formula, system, theory, remark, "sum of the lowest formation energy and the long-range migration barrier, charge +1 [eV]"
a-SnO2 with interstitial H, "156-atom cell, configuration 2, Fermi energy at the conduction band edge, ½H2 reference", HSE06 (relaxed in HSE06), "a learned potential made the glass; the activation energy is too high, to judge by measurements on In-Ga-Zn oxides", -0.30
amorphous indium silicon oxide (In:Si = 14:1 in atomic ratio) with interstitial hydrogen, "152-atom cell, configuration 1, Fermi energy at the conduction band edge, ½H2 reference", DFT-r2SCAN, "a learned potential made the glass; the activation energy is too high, to judge by measurements on In-Ga-Zn oxides", -0.29
amorphous tin zinc oxide (Sn:Zn = 1:1 in atomic ratio) with interstitial hydrogen, "sample-averaged, Fermi level at the conduction band minimum (n-type limit), ½H2 reference", DD-PBE0, "a learned potential made the glass; the activation energy is too high, to judge by measurements on In-Ga-Zn oxides", 0.37
amorphous gallium zinc oxide (Ga:Zn = 2:1 in atomic ratio) with interstitial hydrogen, "168-atom cell, configuration 7, Fermi energy at the conduction band edge, ½H2 reference", DFT-r2SCAN, "a learned potential made the glass; the activation energy is too high, to judge by measurements", 0.42